First-principles data

- bare TiN(100) slab, Si2Cl6 adsorbed on a full inhibitor layer of aniline (bound by aniline → C6H6N* + ½ H2; 4.5 per nm²), less one molecule per cell,, 1.78 nm² cell, gas at 10 Pa: transition-state theory on r²SCAN+rVV10 (remark: not checked against measurements; it binds more strongly between the inhibitors; rates may be too high at low temperature; with estimated vibrations) log10 of the equilibrium fractional coverage by the intact molecule, ignoring reactions (400 °C) -9.8
- bare (0001) face of ruthenium, tricarbonyl(trimethylenemethane)ruthenium adsorbed on a full inhibitor layer of 1,2-ethanedithiol (bound by ethanedithiol → C2H5S2* + ½ H2; 3.2 per nm²), 1.57 nm² cell, gas at 10 Pa: transition-state theory on rev-vdW-DF2//r²SCAN+rVV10 (remark: not checked against measurements; with estimated vibrations) log10 of the equilibrium fractional coverage by the intact molecule, ignoring reactions (250 °C) -11.1
- amorphous HfO2 surface bearing 6.7 OH groups per nm², Hf(NO3)4 adsorbed on a full inhibitor layer of (dimethylamino)trimethylsilane (bound by SiMe3(NMe2) + H* → SiC3H9* + C2H7N; 2.5 per nm²), 1.19 nm² cell, gas at 10 Pa: transition-state theory on rev-vdW-DF2//r²SCAN+rVV10 (remark: not checked against measurements; it binds more strongly between the inhibitors; one patch of a glass that a learned potential made; rates may be too high at low temperature; with estimated vibrations) log10 of the equilibrium fractional coverage by the intact molecule, ignoring reactions (250 °C) -9.3
- methylated amorphous SiO2 (a model of SiOCH), with 2.8 Si-CH3 and 1.4 OH per nm², carrying the product of O-H* + Mo(NMe2)4 → O-Mo(NMe2)3* + HNMe2, H2 adsorbed, 1.45 nm² cell, gas at 10 Pa: transition-state theory on r²SCAN+rVV10 (remark: not checked against measurements; a bond of the adsorbed molecule is much longer than in the gas; one patch of a glass that a learned potential made; the slab may have a lower form) log10 of the equilibrium fractional coverage by the intact molecule, ignoring reactions (250 °C) -9.1